Computed values

Task: estimate the r²SCAN result for TiWS3Se in P3m1, No. 156 ((0001) plane strained biaxially by +1.5%) (remark: doubtful).
Answer: density of states within about 0.2 eV of the Fermi energy 0.248 states/eV per atom

Q: What does SCAN give for Si3CSn2 in P3m1, No. 156 ((0001) plane strained biaxially by +4.5%, remaining dimensions unchanged) (remark: doubtful: the average over energy may be far from the value at the Fermi level itself, and can even change the other way)?
A: The density of states within about 0.2 eV of the Fermi energy is 0.081 states/eV per atom.

Q: What does GGA-PBEsol give for Li2AgGe in Fm-3m?
A: The density of states within about 0.2 eV of the Fermi energy is 0.293 states/eV per atom, the Fermi velocity averaged over the Fermi surface is 10.09 10⁵ m/s, the G_VRH is 18.18 GPa, the Young's modulus E in the Hill approximation is 48.94 GPa, the c11 is 55.18 GPa and the c12 is 51.92 GPa.

Task: estimate the PW91 result for AlVC2 in P3m1, No. 156 ((0001) plane strained biaxially by +2%).
Answer: density of states within about 0.2 eV of the Fermi energy 0.238 states/eV per atom

Task: estimate the GGA-PBEsol result for BaNb3O6 in R3m, No. 160 (uniaxial strain ∥ [0001]: -1%).
Answer: density of states within about 0.2 eV of the Fermi energy 0.331 states/eV per atom, energy relative to the unstrained structure 1.446 meV per atom and axial stress under uniaxial loading (tensile positive) -3.955 GPa

Q: What does DFT-LDA give for B2 LuAu in Pm-3m, No. 221?
A: The density of states within about 0.2 eV of the Fermi energy is 0.491 states/eV per atom and the Fermi velocity averaged over the Fermi surface is 7.040 10⁵ m/s.

Q: What does GGA-PBE give for Ta2Nb2MoC5 in Imm2, No. 44?
A: The density of states within about 0.2 eV of the Fermi energy is 0.429 states/eV per atom.

Task: estimate the GGA-PBEsol result for AuAg3 in R-3m, No. 166.
Answer: density of states within about 0.2 eV of the Fermi energy 0.255 states/eV per atom and Fermi velocity averaged over the Fermi surface 13.28 10⁵ m/s

Task: estimate the DFT-LDA result for Ga2S3 in R-3c, No. 167 (keeping the In2S3 lattice) (remark: doubtful).
Answer: density of states within about 0.2 eV of the Fermi energy 0.040 states/eV per atom

Q: What does PW91 give for Ti2Ag in P6_3/mmc, No. 194 (keeping the Ti2Ga lattice)?
A: The density of states within about 0.2 eV of the Fermi energy is 1.373 states/eV per atom, the spin polarization around the Fermi energy is 10.39 % and the largest local spin magnetic moment μ_spin is 0.682 μ_B.

Q: What does revPBE give for Ni?
A: The density of states within about 0.2 eV of the Fermi energy is 1.742 states/eV per atom, the Fermi velocity averaged over the Fermi surface is 2.779 10⁵ m/s, the spin polarization around the Fermi energy is -80.01 % and the largest local spin magnetic moment μ_spin is 0.668 μ_B.
In the lab, it shows an ordered moment of 0.6 μB (fcc, for Ni, 0 K, neutron diffraction).

Q: What does PW91 give for rhombohedral Bi in R-3m (at 6 GPa) (remark: doubtful)?
A: The density of states within about 0.2 eV of the Fermi energy is 0.070 states/eV per atom, the Drude plasma energy ħω_p averaged over directions is 3.381 eV, the ħω_p,ab is 3.833 eV, the (ρλ)_avg over directions is 45.88 10⁻¹⁶ Ω m², the ρ_0λ within the basal plane is 36.80 10⁻¹⁶ Ω m² and the (ρλ)_c is 90.57 10⁻¹⁶ Ω m².

Q: What does PW91 give for CdMnBi2 in P4/nmm, No. 129 (remark: not the ground state)?
A: The density of states within about 0.2 eV of the Fermi energy is 0.739 states/eV per atom, the spin polarization around the Fermi energy is -42.28 % and the largest local spin magnetic moment μ_spin is 3.380 μ_B.

Q: What does GGA-PBEsol give for MnFeCoNi5 in P4/mmm, No. 123 (keeping the MnFePtNi5 lattice) (remark: doubtful)?
A: The density of states within about 0.2 eV of the Fermi energy is 2.057 states/eV per atom and the spin polarization around the Fermi energy is -11.14 %.

Task: estimate the SCAN result for Zr4CN3 in Cmmm, No. 65 (uniaxial strain ∥ [001]: -2%).
Answer: density of states within about 0.2 eV of the Fermi energy 0.266 states/eV per atom

Q: What does DFT-LDA give for VHfTaS6 in P3m1?
A: The density of states within about 0.2 eV of the Fermi energy is 0.441 states/eV per atom, the spin polarization around the Fermi energy is 10.61 % and the largest local spin magnetic moment μ_spin is 0.751 μ_B.

Task: estimate the LAK result for Ta2NbVC3 in R3m, No. 160 (P = 10 GPa).
Answer: density of states within about 0.2 eV of the Fermi energy 0.384 states/eV per atom

Task: estimate the r²SCAN result for Cd2SeTe in R-3m.
Answer: density of states within about 0.2 eV of the Fermi energy 0.221 states/eV per atom and Fermi velocity averaged over the Fermi surface 4.476 10⁵ m/s

Task: estimate the DFT-LDA result for MoSeTe in P3m1 (remark: doubtful).
Answer: density of states within about 0.2 eV of the Fermi energy 0.274 states/eV per atom

Q: What does GGA-PBEsol give for TaNbMn2Ru4 in R-3m, No. 166 ((0001) plane strained biaxially by -3%)?
A: The density of states within about 0.2 eV of the Fermi energy is 0.749 states/eV per atom, the spin polarization around the Fermi energy is 68.48 % and the largest local spin magnetic moment μ_spin is 3.389 μ_B.

Task: estimate the GGA-PBE result for V3GeS4O in P-6m2, No. 187.
Answer: density of states within about 0.2 eV of the Fermi energy 0.598 states/eV per atom, spin polarization around the Fermi energy 74.74 % and largest local spin magnetic moment μ_spin 1.967 μ_B

Q: What does GGA-PBEsol give for PtZnSeTe in P4/mmm (-2.4% uniaxial strain along [110])?
A: The density of states within about 0.2 eV of the Fermi energy is 0.327 states/eV per atom, the Fermi velocity averaged over the Fermi surface is 9.878 10⁵ m/s and the axial stress under uniaxial loading (tensile positive) is -5.566 GPa.

Q: What does GGA-PBEsol give for Ni3Fe in R-3m (at 3 GPa)?
A: The density of states within about 0.2 eV of the Fermi energy is 1.212 states/eV per atom, the Fermi velocity averaged over the Fermi surface is 2.697 10⁵ m/s, the spin polarization around the Fermi energy is -62.01 % and the largest local spin magnetic moment μ_spin is 2.325 μ_B.
In experiments on Ni3Fe (Pm-3m) at ambient pressure, the ordered moment is 3 μB (for Fe, ordered alloy, approximate value, neutron scattering).

Q: What does GGA-PBE give for Nb3Ir in Pm-3n?
A: The density of states within about 0.2 eV of the Fermi energy is 0.669 states/eV per atom.